Simulation summary

compound, symmetry, system, method, remark, result
Pbcn-phase Hf0.5Zr0.5O2 with Ti substituting 37.5% of the cations, -, "stress-free, one quasi-random Ti12Hf10Zr10O64 cell", r2SCAN+rVV10, not checked against measurements, relative energy with respect to the monoclinic phase 33.8 meV per formula unit
bare TiN(100), -, "surface Ti atom (bonded to 5 N, and to Si of the adsorbate; level with the adsorbate-free surface's top heavy atom) beside reacted SiH2Cl2 (split into ClH2Si (on Ti) and Cl (on Ti)), coverage 0.86 per nm²", r2SCAN on r2SCAN+rVV10 geometries, other products may be lower, "ground-state partial charge on Ti from Bader analysis 1.80 e; Q_Bader of Ti (final state, incl. core-hole charge) 1.42 e"
amorphous InGaZnO4 of low density (4.75 g/cm³), -, "Zn atom (bonded to 3 O; 2.52 Å from the defect) at interstitial H (charge -1; as a hydroxyl; nearest metals Zn at 2.5 Å, Zn at 2.5 Å, Zn at 3.2 Å, Ga at 3.6 Å and In at 3.6 Å)", HSE06 on r2SCAN geometries, "such values missed their lab check; a learned potential made the glass; metals trap two of the electrons, and in HSE06 such forms are almost never as stable as charge +1", QCC C_Q for Zn-67 25.8 MHz
SiC, P63mc, "Si primary knock-on atom (PKA), 4H polytype, on one of the polytype's inequivalent sites, bonded to 4 C, 192-atom cell at 0 K, kicked along [0.83 -1 0.17 -0.06], 51° from pointing at a bonded neighbour, on a line that passes 0.6 Å from the C atom 3.6 Å ahead", r2SCAN molecular dynamics, not checked against measurements, Ed (any lasting lattice damage) 49.1 eV; displacement threshold energy Ed for creating a Frenkel pair of any atom 49.1 eV
reaction CH2CCHCHCHCHCC* → CH2CCHCH* + CHCHCC* on Si-terminated PtSi(011) (axes b < a < c), -, -, harmonic transition-state theory on r2SCAN+rVV10//rev-vdW-DF2, the same calculation in rev-vdW-DF2 missed its lab check on barriers; a much lower path may exist, "log10 of the forward rate constant in s⁻¹ at 200 °C -9.0; log10 of the forward rate constant in s⁻¹ at 300 °C -5.3; log10 of the forward rate constant in s⁻¹ at 400 °C -2.7; common logarithm of the rate constant of the back reaction in s⁻¹ per site, at 300 °C and unit coverages -9.1"
interstitial O in a non-crystalline In-Ga-Zn mixed oxide (In:Ga:Zn = 2:3:1 by moles of metal), -, "at a site where it rests at charge 0 as a peroxide ion, with O bonded to Ga at 2.11 Å, In at 2.20 Å, In at 2.54 Å, and O bonded to Ga at 2.16 Å, In at 2.17 Å, In at 2.48 Å, Fermi level at the conduction band minimum, against ½O2", DD-PBE0, "a learned potential made the glass; not checked against measurements, and a related check on crystals missed; one site in one model; includes a lasting rearrangement of the glass", formation energy in charge state -2 -2.44 eV
low-cristobalite SiO2 (101) facet terminated by single silanols at 4.9/nm², -, "N atom (in a molecule with no bond to the surface; bonded to 2 N; accepting 2 H bonds from O) of intact adsorbed benzotriazole, coverage 0.61 per nm²", PBEsol ΔSCF on r2SCAN+rVV10 geometries, "its lab check passed, but had no case like this", nitrogen 1s ionisation energy referred to the adsorbate-free surface's vacuum level after calibration against a single measured line 406.39 eV
monoclinic HfO2, -, Fe in an interstitial position, DFT-HSE06, a lower state may be missing; less sure for a partly filled d or f shell; a charge may not be stable; the carriers may be the host's own; the host's gap may be too narrow; this method missed its lab check, (+4/+3) thermodynamic transition level above the valence band edge 0.13 eV; (+4/+3) thermodynamic transition level below the conduction band edge 5.56 eV
gaseous TiHF3, -, name: trifluorohydridotitanium, binary-encounter-Bethe (BEB) theory on Hartree-Fock orbitals with an ωB97M-V threshold, not checked against measurements; Hartree-Fock's electronic state may differ from DFT's, "rate coefficient for ionization by electron impact (Maxwell–Boltzmann distribution, k_BT_e = 2 eV) 2.5e-17 m³/s; rate coefficient for ionization by electron impact (Maxwell–Boltzmann distribution, k_BT_e = 3 eV) 3.2e-16 m³/s; rate coefficient for ionization by electron impact (Maxwell–Boltzmann distribution, k_BT_e = 5 eV) 3.3e-15 m³/s; rate coefficient for ionization by electron impact (Maxwell–Boltzmann distribution, k_BT_e = 10 eV) 2.5e-14 m³/s"
hydroxylated α-Al2O3(0001) surface with 15.3 bridging OH groups per nm², -, "F atom (bonded to Si; accepting 2 H bonds from O; one of 4 alike) of intact adsorbed SiF4, coverage 0.73 per nm²", PBEsol ΔSCF on r2SCAN+rVV10 geometries, "its lab check passed, but had no case like this; a bond of the surface opens", fluorine 1s ionisation energy referred to the adsorbate-free surface's vacuum level after calibration against a single measured line 690.21 eV
"clean NiSi(010) (Pnma setting, b the shortest axis)", -, "C atom (bonded to 3 H and N; one of 6 alike) of intact adsorbed SiH(NMe2)3, coverage 0.89 per nm²", r2SCAN on r2SCAN+rVV10 geometries, "the thin slab distorts; the surface is metastable, as it has a lower form; at best metastable, as a reacted form is lower; the hole is probably overscreened in this small cell; a charge-transfer final state, so the main line may lie higher", "Q_Bader of C (final state, incl. core-hole charge) -0.79 e; ΔN_Bader of the adsorbate (core-hole state minus ground state, overestimates charge transfer) 0.61"
the gas-phase ion-pair formation e⁻ + BClBr2 → BClBr⁺ + Br⁻ + e⁻, -, -, B2GP-PLYP-D3(BJ)//ωB97X-D3(BJ), not checked against measurements, thermochemical threshold Eth(0 K) 8.15 eV
"AlN (wurtzite, P6_3mc)", -, stress-free, r2SCAN+rVV10, this method missed its lab check, εxx^∞ (x ⊥ c) 4.19; ε∞ parallel to c 4.38
Mo on Ti's site in amorphous Ti35Al15N50, -, mean over sites, RPBE on r2SCAN geometries, not checked against measurements; a learned potential made the glass, site-substitution energy against elemental bulk Mo and Ti 2.30 eV
ordered Hf0.5Zr0.5O2, Pc, "Rh dopant on a Hf site, an ordered alloy, in its lowest form at each charge", DFT-HSE06, not checked against measurements, "(+1/0) thermodynamic transition level above the valence band edge 1.10 eV; pressure dependence of the (+1/0) level above EV, d(ET − EV)/dP -10 meV/GPa; ∂(E_CBM − ε(+1/0))/∂P 21 meV/GPa"
unsupported (100) nanosheet comprising 6 cationic layers of antipolar Pbca-ZrO2, -, "indexed on a 10.1 × 5.3 × 5.1 Å cell, with 1 HCl taken up on each face per 27 Å² cell", r2SCAN+rVV10, not checked against measurements; sensitive to the arrangement of H, "magnitude of the vacuum-level offset between the two faces 0.00 eV; Δ(E_vac − E_VBM) relative to the bare film (bulk VBM, mean of the two faces) 0.63 eV"
"NH2/NH-terminated amorphous Si3N4 (4.3 NH2/nm², 4.3 NH/nm²)", -, "reaction MoO2Br2 → MoO2Br2* (in which the surface's Si-N bond parts), 1.16 nm² cell, gas at 10 Pa", transition-state theory on optB88-vdW//r2SCAN+rVV10, r2SCAN+rVV10 missed its lab check on sticking probabilities; its edge-sharing tetrahedra may be unusually reactive; one patch of a glass that a learned potential made; the slab has a lower form; with estimated vibrations, log10 of the forward rate constant from the adsorbed state (s⁻¹) at 250 °C 2.4
gaseous MnH, -, name: manganese monohydride, CCSD(T)//ωB97X-D3(BJ), not checked against measurements, vertical detachment energy (VDE) of the anion 0.81 eV
non-crystalline In-Zn oxide of metal composition In:Zn = 5:1, -, "O atom (bonded to 4 In; 2.88 Å from the defect) at an O vacancy holding one H (charge +1; as H on metal; the missing O was bonded to 4 In; nearest metals In at 2.0 Å, In at 2.2 Å, In at 2.8 Å, In at 3.0 Å and In at 3.6 Å)", LAK on r2SCAN geometries, such values missed their lab check; a learned potential made the glass, ¹⁷O C_Q -1.85 MHz
gas-phase ion-pair formation e⁻ + GeCl4(PMe3) → GeCl3(PMe3)⁺ + Cl⁻ + e⁻, -, -, ωB97M-V//ωB97X-D3(BJ), not checked against measurements, thermochemical threshold Eth(0 K) 5.38 eV
"NiSi2 (fluorite, C1), Σ11 (113)[1-10] symmetric tilt GB, Ni on Si site", -, one antisite atom per 0.72 nm², DFT-PBEsol, not checked against measurements, "change in interfacial cohesion per antisite atom from the Rice-Wang thermodynamic model (negative = embrittling), antisite atom staying in the site where the cleavage finds it 1.19 eV"
"amorphous SiO2 with one OH group to six Si, containing one interstitial Al atom", -, "charge +3, mean over cells' lowest sites", DFT-r2SCAN, this method missed its lab check; the glass is a bond-switching model, separation of the aluminum atom from its closest neighbor 1.84 Å
cubic diamond (C), -, "Ba substitutional, neutral, 1e20 defects/cm³, 300 K, relaxation-time approximation", HSE06 (partly with r2SCAN force constants) + T-matrix and Boltzmann transport, "the same calculation in r2SCAN missed its lab check; from a small supercell, whose images affect the defect strongly", vibrational frequency below which modes carry 50% of the phonon heat flux 11 THz; phonon mean free path (MFP) at which cumulative κ reaches 50% of the total 120 nm
MoF5(ads) on Si-terminated t-MoSi2(112) (F precoverage = 9.7 nm⁻²), -, 1.24 nm² cell, rev-vdW-DF2, "the surface itself rearranges; the layer rearranges into a higher form than its reference, and a lower one may exist; an adsorbed state may be short-lived; it may split as it lands; may include a further rebuilding of the surface", sum of net atomic Bader charges over the adsorbate -2.07 e; ΔΦ (after minus before adsorption) 0.03 eV; ω_max of the adsorbate (harmonic) 619 cm^-1